First-principles data

PBE0-D3(BJ) predicts that the gas-phase reaction cyclo[C(CH3)CH2CH2CH2CH] → cyclo[C(CH3)CHCH2CHCH] + H2 (remark: the same calculation in ωB97M-V missed its lab check on main-group barriers) has an enthalpy of activation at 298 K for a single step of 233.8 kJ mol⁻¹ and a ΔS‡(298 K, 1 bar), single step of -6 J/(mol K). r2SCAN-D4//PBE0-D3(BJ) gives the gas-phase reaction Ru(dmap)3 + H2O → Ru(OH)(dmap)2 + Hdmap (dmap: 1-dimethylamino-2-propoxo) (remark: not checked against measurements; the saddle lies below the separated products; the reactants first form a complex; the barrier from the reactants' complex may be much higher) an apparent enthalpy barrier of the single step at 298 K, relative to infinitely separated reactants of -27.9 kJ mol⁻¹. ωB97M-V//ωB97X-D3(BJ) gives the gas-phase formation of SiBr3Cl and HBr from SiBr4 and HCl by protonolysis (remark: this method missed its lab check on activation energies) an activation enthalpy at 298 K relative to the separated reactants on the singlet surface of 164.8 kJ mol⁻¹. ωB97M(2)//PBE0-D3(BJ) gives the gas-phase reaction Mn(EtCp)2 + NH3 → Mn(EtCp)(NH2) + EtCpH (remark: not checked against measurements; the functionals disagree widely; a ground state's spin is unsure; the products need a change of spin; the barrier from the reactants' complex may be much higher) an apparent enthalpy barrier of the single step at 298 K, relative to infinitely separated reactants of 220.6 kJ mol⁻¹. r2SCAN-D4//PBE0-D3(BJ) predicts that the gas-phase reaction In(OiPr)3 + H2S → In(OiPr)2(SH) + iPrOH (remark: not checked against measurements; the saddle lies below the separated products; the reactants first form a complex; the barrier from the reactants' complex may be much higher) has an apparent enthalpy barrier of the single step at 298 K, relative to infinitely separated reactants of -52.5 kJ mol⁻¹. ωB97M(2)//PBE0-D3(BJ) predicts that the gas-phase reaction PH2(OEt) → PH3 + MeCHO (remark: not checked against measurements) has a ΔH‡ (298 K), one step of 326.2 kJ mol⁻¹. r2SCAN-D4//ωB97X-D3(BJ) gives the gas-phase reaction Ru(chd)(CO)2 + SiH3OH → RuH(OSiH3)(chd)(CO)2 (second reactant: a molecular model of a lone silanol, in its smallest model; surface modeled: silica; chd: 1,3-cyclohexadiene) (remark: not checked against measurements) an activation enthalpy at 298 K relative to the separated reactants on the singlet surface of 65.8 kJ mol⁻¹. r2SCAN-D4//ωB97X-D3(BJ) gives the vapor-phase abstraction reaction of SiCl(CH3)3 with hydrogen atoms producing SiCl(CH2)(CH3)2 and H2 (remark: the same calculation in ωB97M-V missed its lab check on activation energies) an enthalpy of activation at 298 K (doublet pathway, from separated reactants) of 9.9 kJ mol⁻¹. ωB97M-V//ωB97X-D3(BJ) gives the gas-phase ligand-exchange reaction ZrCl4 + Zn(C2H5)2 → Zr(C2H5)Cl3 + Zn(C2H5)Cl (remark: not checked against measurements; the saddle lies below the separated products) an activation enthalpy at 298 K relative to the separated reactants on the singlet surface of -20.5 kJ mol⁻¹. ωB97M-V//ωB97X-D3(BJ) (ωB97X-V for some structures) predicts that the gas-phase oxidative addition Ru(C6H6) + H2O → RuH(C6H6)(OH) (remark: this method missed its lab check on activation energies) has an activation enthalpy ΔH‡ at 298 K for the triplet pathway from isolated reactants of 45.6 kJ mol⁻¹. PW6B95-D3(BJ)//ωB97X-D3(BJ) gives the gas-phase reaction HCl + Si(OH)3(Si(OH)3) → SiH(OH)3 + SiCl(OH)3 (second reactant: a molecular model of an oxygen vacancy, which is an Si-Si bond; surface modeled: silica) (remark: not checked against measurements) an activation enthalpy at 298 K relative to the separated reactants on the singlet surface of 72.9 kJ mol⁻¹. ωB97M(2)//PBE0-D3(BJ) predicts that the gas-phase reaction GeH3(CF3) → GeH2 + CHF3 (remark: the same calculation in ωB97M-V missed its lab check) has a ΔH‡ (298 K), one step of 265.5 kJ mol⁻¹.